Crystal & Symmetry & System & Functional & Remark & Result \\
\hline
GaAs (gallium(III) arsenide) & No. 216 & B substituting for Ga at an intrinsic stacking fault (ISF) on (111), q = 0, with respect to the same defect in the bulk & r2SCAN (VASP) & not checked against measurements & segregation energy in a hexagonally stacked layer 0.4 Å from the fault centre towards the cation face 0.041 eV; segregation energy E_seg (negative if favourable) in locally hexagonal stacking, 2.9 Å from the fault centre on the anion-face side 0.057 eV; site energy at 3.7 Å from the fault center toward the cation face (cubic stacking) -0.007 eV; site energy at 10.2 Å from the fault center toward the cation face (cubic stacking) 0.000 eV \\
SiC (silicon carbide) & No. 186 & Na_i at the (0001) triple Shockley SF (5,3), 4H crystal, Zhdanov numbers ordered toward the Si face, Q = +1, vs. the same defect at its minimum-energy bulk position on the energetically favored side of the polar fault & r2SCAN (VASP) & not checked against measurements; uncertain by about 0.01 eV from the potential step across the fault & site energy at 0.3 Å from the fault center toward the cation face, next to 4 C 1.572 eV; relative energy of the site coordinated by 4 Si and 6 C atoms, 0.3 Å from the fault centre towards the anion-terminated face 1.951 eV; site energy at 2.2 Å from the fault center toward the anion face, next to 4 C 1.525 eV; defect site energy at a distance of 2.5 Å from the central plane of the fault in the cation-face direction (coordination: 3 C, 3 Si) 0.190 eV; relative energy of the site coordinated by 4 Si and 6 C atoms, 2.8 Å from the fault centre towards the anion-terminated face 1.906 eV; site energy at 4.7 Å from the fault center toward the anion face, next to 4 C 1.459 eV \\